Simulation summary

Within GFN1-xTB (tight binding), In2Ga3AlP6 (indium gallium aluminum phosphide) (space group P3m1) is found to have a C44 of 27.97 GPa, an isotropic Poisson ratio (VRH) of 0.295, a Vickers hardness predicted by an empirical model of 5.124 GPa, a longitudinal wave velocity of the polycrystalline aggregate of 5.497 km/s, a S-wave velocity of the polycrystalline material of 2.965 km/s and a θD^el of 344.7 K.
In experiments on NTi (Fm-3m), the C44 is 170 GPa (cubic), the Poisson's ratio is 0.19 (polycrystal, 298 K), the longitudinal speed of sound is 9.4 km/s (Brillouin scattering), the transverse speed of sound is 5.72 km/s (Brillouin scattering) and the Debye temperature is 636 K (rock-salt (B1)). Within revPBE, rock salt NTi (space group Fm-3m) is found to have a C44 of 162.9 GPa, an isotropic Poisson ratio (VRH) of 0.222, a longitudinal wave velocity of the polycrystalline aggregate of 9.819 km/s, a S-wave velocity of the polycrystalline material of 5.872 km/s and a θD^el of 906.8 K.
CdSSeZn (space group R3m) (in the HgZnSSe lattice) was studied in PET-OMAD-S (machine-learned potential), where its C44 equals 18.46 GPa.
SSeZr (space group P3m1) was studied in PET-OMat-S+D3(BJ) (machine-learned potential), where its C44 equals 15.30 GPa and its isotropic Poisson ratio (VRH) equals 0.226.